DFT results

crystal & space group & case & theory & remark & result \\
\hline
cubic NaBaCoH6 & F-43m & shear strain of +2.25% between the [110] and [001] directions & DFT (r2SCAN) & doubtful & electron effective mass m* 0.99 m₀ \\
hexagonal Mg2ZnAl & P63/mmc & - & hybrid DFT (HSE06) & doubtful: it includes the strain energy of another functional's geometry & enthalpy of formation 0.04 eV per atom \\
Tl2WBr6 & Fm-3m & - & DFT (r2SCAN) & - & volume per atom 30.7 Å^3/atom \\
perovskite-type CeRh3B & - & - & DFT (PBEsol) & doubtful: the average over energy may be far from the value at the Fermi level itself, and can even change the other way & average DOS within approximately ±0.2 eV of the Fermi level 2.483 states/eV per atom \\